Simulation summary

Task: estimate the r2SCAN+rVV10 on r2SCAN geometries result for cadmium interstitial in hydrogenated SiCN glass, 39 at.% hydrogen (most stable site in each amorphous cell, cell-averaged) (remark: not checked against measurements; the glass is a bond-switching model).
Answer: (2+/0) CTL above the VBM 0.72 eV

Q: What does hybrid DFT (HSE06) give for a Ce_B center in h-boron nitride (P63/mmc, no. 194) (remark: less sure for a partly filled d or f shell; a charge may not be stable; the host's gap may be too narrow; not checked against measurements)?
A: The (−/2−) CTL above the VBM is 5.47 eV and the (−/2−) CTL below the CBM is 0.05 eV.

Task: estimate the HSE06 on r2SCAN geometries result for an interstitial Sb atom in OSG (SiCOH) with two methyl groups per three Si atoms (most stable site in each amorphous cell, cell-averaged) (remark: not checked against measurements; the glass is a bond-switching model).
Answer: (2+/+) CTL above the VBM 1.02 eV, (+/0) CTL above the VBM 3.16 eV and (0/−) CTL above the VBM 5.39 eV

Q: What does DD-RSH-CAM give for Br on Se's site in cristobalite-like GeSe2 (I-42d) (remark: this method missed its lab check)?
A: The (+/−) CTL above the VBM is 1.67 eV and the (+/−) CTL below the CBM is 1.20 eV.

Task: estimate the r2SCAN+rVV10 on r2SCAN geometries result for an interstitial Ni solute atom in hydrogen-containing amorphous silicon nitride (SiN:H, 20% H) (most stable site in each amorphous cell, cell-averaged) (remark: not checked against measurements; the glass is a bond-switching model; the guest binds to a flaw of the glass in some cells; charge or spin leaves the guest in some cells; inside a band).
Answer: (3+/2+) CTL above the VBM -0.64 eV

Task: estimate the DD-RSH-CAM result for a C_i center in gamma-indium monoselenide (remark: a lower state may be missing; a charge may not be stable; this method missed its lab check).
Answer: (+/0) CTL above the VBM 0.11 eV and (+/0) CTL below the CBM 1.33 eV

Task: estimate the DD-RSH-CAM result for Ca on Al's site in α-Al2O3 (R-3c) (remark: a lower state may be missing; a charge may not be stable; the carriers may be the host's own; the host's gap may be too wide; this method missed its lab check).
Answer: (+/0) CTL above the VBM 2.10 eV and (+/0) CTL below the CBM 7.88 eV

Task: estimate the G0W0@r2SCAN + r2SCAN+rVV10 relaxation energies result for a Si_i center in cubic aluminum antimonide (F-43m, no. 216) (remark: a lower state may be missing; spin-orbit coupling matters here, and is left out; not converged with the cell's size; not checked against measurements).
Answer: (2+/+) CTL above the VBM 0.86 eV and (+/0) CTL above the VBM 1.07 eV

Task: estimate the DFT (r2SCAN) result for N_O in a-InGaZnO4 (first shell of the O site before the defect is introduced: Ga at 1.83 Å, In at 2.11, 2.18 and 2.27 Å) (remark: a learned potential made the glass; not checked against measurements, and a related check on crystals missed; one site in one model).
Answer: (+/−) CTL above the VBM 0.64 eV

Q: What does r2SCAN with HSE06 band edges give for a H_i center in zinc-blende GeSi?
A: The (+/−) CTL above the VBM is 0.49 eV and the (+/−) CTL below the CBM is 0.60 eV.

Task: estimate the DD-r2SCAN result for a Si_Hf center in monoclinic hafnium dioxide (P21/c, no. 14) (ground-state configuration in each charge state) (remark: not checked against measurements).
Answer: (+/0) CTL above the VBM 1.11 eV, linear pressure coefficient of ε(+1/0) − E_VBM 32 meV/GPa and pressure dependence of the (+1/0) level depth below E_C, d(E_C − E_T)/dP -25 meV/GPa

Task: estimate the r2SCAN+rVV10 result for Pd_W defect in a free-standing 2H-WSe2 monolayer (remark: such values missed their lab check).
Answer: (+/0) CTL above the VBM 0.20 eV, (+/0) CTL below the CBM 1.50 eV, ε(+1/0) vs. vacuum -5.15 eV, (0/−) CTL above the VBM 1.16 eV, (0/−) CTL below the CBM 0.54 eV and ε(0/-1) vs. vacuum -4.18 eV

Q: What does hybrid DFT (HSE06) give for K adsorbed on free-standing single-layer 2H-MoS2 (remark: a shallow level, mostly set by the cell's size; depends on the cell's size; such values missed their lab check)?
A: The (+/0) CTL above the VBM is 1.78 eV, the (+/0) CTL below the CBM is 0.44 eV and the ε(+1/0) vs. vacuum is -4.60 eV.

Task: estimate the hybrid DFT (HSE06) result for N on O's site in amorphous In-Ga-Zn oxide (In:Ga:Zn = 2:1:2) (at an O site originally bonded to Ga at 1.82 Å, Ga at 1.85 Å, Zn at 1.98 Å) (remark: a learned potential made the glass; not checked against measurements, and a related check on crystals missed; one site in one model).
Answer: (+/−) CTL above the VBM 1.61 eV

Q: What does hybrid DFT (HSE06) give for a Sn_Zr center in monoclinic zirconium oxide (P21/c, no. 14) (remark: the host's gap may be too narrow)?
A: The (0/2−) CTL above the VBM is 4.39 eV and the (0/2−) CTL below the CBM is 0.88 eV.

Q: What does hybrid DFT (HSE06) give for a Pd_Ge center in diamond-cubic germanium (remark: an unsure finite-size correction; spin-orbit coupling matters here, and is left out; less sure for a partly filled d or f shell; this method missed its lab check)?
A: The (0/−) CTL above the VBM is 0.47 eV and the (0/−) CTL below the CBM is 0.29 eV.

Task: estimate the r2SCAN with HSE06 band edges result for a W_i center in cubic boron phosphide (remark: a lower state may be missing; spin-orbit coupling matters here, and is left out; less sure for a partly filled d or f shell).
Answer: (2+/+) CTL above the VBM 0.35 eV, (2+/+) CTL below the CBM 1.61 eV, (+/0) CTL above the VBM 0.80 eV and (+/0) CTL below the CBM 1.16 eV

Task: estimate the G0W0@r2SCAN + r2SCAN relaxation energies result for a Sb_Ga center in zinc-blende gallium(III) arsenide (remark: spin-orbit coupling matters here, and is left out; not converged with the cell's size; not checked against measurements).
Answer: (2+/+) CTL above the VBM 0.79 eV and (+/0) CTL above the VBM 1.17 eV

Task: estimate the DD-PBE0 on r2SCAN geometries result for amorphous InGaZnO4 with one added Co atom (most stable site in each amorphous cell, cell-averaged) (remark: not checked against measurements; a learned potential made the glass).
Answer: (3+/2+) CTL above the VBM 1.38 eV

Task: estimate the hybrid DFT (HSE06) result for H_Se defect in a free-standing 2H-MoSe2 monolayer (remark: such values missed their lab check).
Answer: (+/0) CTL above the VBM 0.49 eV, (+/0) CTL below the CBM 1.49 eV, ε(+1/0) vs. vacuum -5.23 eV, (0/−) CTL above the VBM 1.34 eV, (0/−) CTL below the CBM 0.63 eV and ε(0/-1) vs. vacuum -4.38 eV

Task: estimate the r2SCAN with HSE06 band edges result for interstitial P in bixbyite In2O3 (Ia-3) (remark: a lower state may be missing; an unsure finite-size correction; the host's gap may be too narrow).
Answer: (5+/3+) CTL above the VBM 2.01 eV and (5+/3+) CTL below the CBM 0.59 eV

Task: estimate the DFT (r2SCAN) result for Zr on Al's site next to a vacancy of N in wurtzite AlN (P63mc) (in its lowest form at each charge) (remark: not checked against measurements).
Answer: (0/−) CTL above the VBM 3.69 eV, linear pressure coefficient of ε(0/-1) − E_VBM 6 meV/GPa and pressure dependence of the (0/-1) level depth below E_C, d(E_C − E_T)/dP 36 meV/GPa

Q: What does DD-RSH-CAM give for Si on Sc's site in cubic Sc2O3 (Ia-3) (on the 24d site with 6 O neighbours at a mean 2.12 Å) (remark: the host's gap may be too wide; this method missed its lab check)?
A: The (+/−) CTL above the VBM is 5.93 eV and the (+/−) CTL below the CBM is 1.35 eV.

Q: What does DD-RSH-CAM give for a Ru_i center in rutile stannic oxide (remark: a lower state may be missing; less sure for a partly filled d or f shell; the host's gap may be too wide; this method missed its lab check)?
A: The (4+/3+) CTL above the VBM is 1.61 eV, the (4+/3+) CTL below the CBM is 2.53 eV, the (3+/2+) CTL above the VBM is 2.78 eV and the (3+/2+) CTL below the CBM is 1.36 eV.